DFT results

| Compound | Space group | System | Method | Calculated energy band gap [eV] |
|---|---|---|---|---|
| LiCuZnSiS4 | #82 | - | HSE06 | 3.59 |
| K3MoO5 | #156 | - | r²SCAN+U | 1.98 |
| Hf2N2Te | #15 | start: r²SCAN | GW (G0W0 from r²SCAN) | 2.33 |
| AgPN2 | #122 | - | HSE06 | 3.38 |
| Fe5Co2Ga | #123 | - | r2SCAN | 0.00 |
| Ti4HgCdZn2B7 | P-3m1 | - | r2SCAN | 0.00 |
| Pt6Ag9F2 | #162 | - | r2SCAN | 0.00 |
| CdInAlGeP4 | #7 | - | HSE06 | 2.10 |
| RbGdHfO4 | #113 | - | HSE06 | 5.11 |
| Ca2Al6O11 | #12 | - | DD-r²SCANH | 8.74 |
| Ag6GeO4(SO4) | #141 | - | HSE06 | 0.88 |
| Te2Se | #164 | - | rev-vdW-DF2 | 0.00 |
| GeSb2Br2 | P-3m1 | - | HSE06 | 0.98 |
| Al12O17 | #186 | - | HSE06 | 4.02 |
| ordered LaW0.5Mo0.5N3 | #146 | - | r2SCAN | 1.47 |
| orthorhombic BeSiN2 | Pna21 | start: r²SCAN | GW (G0W0 from r²SCAN) | 7.41 |